amorphous SiO2 with 4.1 OH per nm², carrying the product of O-H* + Mo(PhEt)2 → O-Mo(PhEt)(PhEt·H)*, H2 adsorbed, 1.45 nm² cell by r²SCAN+rVV10 (remark: not checked against measurements; one patch of a glass that a learned potential made; the precursor's own reaction is doubtful; the slab has a lower form) → molecular ΔE_ads (negative for binding) -0.08 eV